Simulation summary

At the HSE06 level, selenium-site arsenic in cadmoselite (cadmium(II) selenide) (remark: this charge state isn't settled) shows a distance from the As atom to its nearest neighbour, Se (charge +3) of 2.44 Å, a displacement of the As atom from the lattice site (charge +3) of 2.29 Å, a distance from the As atom to its nearest neighbour, Cd (charge 0) of 2.59 Å and a displacement of the As atom from the lattice site (charge 0) of 0.06 Å.